DFT results

Task: estimate the DFT-HSE06 result for the (Sc_Zr + Y_Zr) complex in monoclinic ZrO₂ (P2₁/c).
Answer: Eb ((Sc_Zr-Y_Zr)[−2] formed from Sc_Zr[−1] + Y_Zr[−1], energy released on pairing) -0.14 eV

Task: estimate the DD-RSH-CAM result for Se vacancy in MgHgCd2Se4 (I-42m) (remark: further charges may be stable).
Answer: transition level (0/+2) above Ev 1.44 eV and transition level (0/+2) below Ec 0.67 eV

Task: estimate the r2SCAN+rVV10 result for PdSnTe₄ (P2/m).
Answer: E_exfol 30.1 meV/Å^2, exfoliation energy 150 meV/atom, work function of the layer 5.02 eV, single-layer thickness (outermost atoms, center to center) 3.33 angstrom and interlayer spacing in the crystal 5.47 angstrom

Q: What does r2SCAN+rVV10 with HSE06 band edges give for interstitial H in BaAu2SnS4 (C2221) (in the growth that favours it most)?
A: The defect formation energy at the valence band maximum (q = +1) is 0.95 eV, the defect formation energy at the valence band maximum (q = 0) is 1.75 eV and the defect formation energy at the valence band maximum (q = -1) is 2.81 eV.

Q: What does DFT-r2SCAN give for migration of the W interstitial in rutile GeO₂ (+3 charge state, unpaired electrons: 1)?
A: The migration energy along [0 0 1] is 2.40 eV and the upper bound to the energy barrier for migration in three dimensions is 2.45 eV.

Q: What does r2SCAN+rVV10 give for Li₂UCl₆ (P-31c)?
A: The U-site μ_spin magnitude (incl. SOC) is 1.71 Bohr magnetons and the net spin magnetic moment including spin–orbit interaction is 1.85 μB per formula unit.

Q: What does DFT-r2SCAN give for Zn on Cu's site next to interstitial H in Cu2O (Pn-3m) (remark: the host may rearrange around H_i(-1))?
A: The Eb ((Zn_Cu-Hᵢ)[−1] formed from Zn_Cu[0] + Hᵢ[−1], energy released on pairing) is 0.67 eV.

Q: What does r2SCAN+rVV10 give for the (010) surface of HgZn2Te3 (Cc) (ending in HgZnTe2 over Te)?
A: The Δz of surface Te (positive away from the slab center) is 0.21 angstrom, the Δz of surface Hg (positive away from the slab center) is -0.55 angstrom and the Δz of surface Zn (positive away from the slab center) is -0.60 angstrom.

Q: What does r2SCAN with HSE06 band edges give for a Nd_Mg center in Mg₂GaSbN₄ (Pmn2₁) (in equilibrium with the host's decomposition products)?
A: The formation energy (EF = Eg/2) is 1.14 eV.

Q: What does DFT-r2SCAN give for the ordered Hf₀.₅Ti₀.₅As(10-10) surface (P6₃mc) (terminated by As (out of HfTiAs) over HfTi (out of HfTiAs) and 2 As)?
A: The tensile surface stress τ averaged over in-plane directions is 1.0 N/m.

Q: What does DFT-r2SCAN give for the V₆O₁₃(115) surface (Fmmm) (terminated by 5 O over V)?
A: The tensile surface stress τ averaged over in-plane directions is 0.3 N/m.

Q: What does DFT-HSE06 give for a Nb_Sr center in monoclinic SrNb₂O₆ (remark: further charges may be stable)?
A: The triple donor level (+2/+3) above Ev is 3.14 eV, the triple donor level (+2/+3) below Ec is 1.39 eV, the double donor level (+1/+2) above Ev is 3.92 eV and the double donor level (+1/+2) below Ec is 0.61 eV.

Task: estimate the r2SCAN with HSE06 band edges result for a Sb_Ag center in K₂AgSb₃O₉ (Pn-3) (remark: further charges may be stable).
Answer: number of unpaired electrons in the +2 charge state 0.00 and number of unpaired electrons in the +1 charge state 1

Task: estimate the r2SCAN with HSE06 band edges result for a v_Ho center in HoPdBi (F-43m) (remark: 4f levels left out).
Answer: acceptor level (−1/0) above Ev 0.01 eV, acceptor level (−1/0) below Ec 0.13 eV, double acceptor level (−2/−1) above Ev 0.03 eV, double acceptor level (−2/−1) below Ec 0.11 eV, triple acceptor level (−3/−2) above Ev 0.07 eV and triple acceptor level (−3/−2) below Ec 0.07 eV

Q: What does DFT-r2SCAN give for an isolated Ti impurity in 211 MAX phase V₂AlC (remark: it replaces V; with a chemical potential of -0.86 eV for the replaced atom)?
A: The ΔH_sol (elemental solute reference) is -1.24 eV.

Q: What does r2SCAN with HSE06 band edges give for a Li_Zn center in SrZnPF (P4/nmm)?
A: The acceptor level (−1/0) above Ev is 0.05 eV and the acceptor level (−1/0) below Ec is 1.66 eV.